Simulation summary

orthorhombic Fe3Al2 (100) surface (Fdd2), 4.3 Å film; PBEsol+DMFT (remark: doubtful: the cell's symmetry or starting geometry may have kept it from a lower structure); largest local d moment surviving at long times in the paramagnet: 1.611 μ_B; instantaneous d-shell moment (maximum over sites): 2.286 μ_B; quasiparticle mass enhancement: 3.762
orthorhombic Mg2Pt5Au (Pbam); LDA; N(E) within ~0.4 eV of E_F: 0.757 states/eV per atom
monoclinic NaNiO2 (sodium nickel dioxide) (P21/c); HSE06; calculated VBM–CBM gap: 2.06 eV
hexagonal YH2Cl (P6/mmm); HSE06; calculated VBM–CBM gap: 1.18 eV
eulytine (bismuth orthosilicate), substitutional copper impurity at the bismuth site (CuBi), 1 in 8; r2SCAN; total spin magnetic moment of the cell: 2 μ_B; maximum spin magnetic moment on a single atom: 0.918 μ_B
tetragonal La3W2N6 (I4/mmm), neutral boron at an interstitial site (B_i), 33-atom cell, from the pure elements; r2SCAN+SOC (remark: doubtful: it includes the strain energy of another functional's geometry); formation energy: 1.19 eV
Ga6N4PAs (P3m1), neutral Ga vacancy (site 1 of 6), 36-atom cell, from the pure elements; LDA (remark: doubtful: it includes the strain energy of another functional's geometry); formation energy: 4.94 eV
HgAsP (R3m); LDA (remark: doubtful: the gap is so narrow that the bands may be crossed or inverted); calculated VBM–CBM gap: 0.02 eV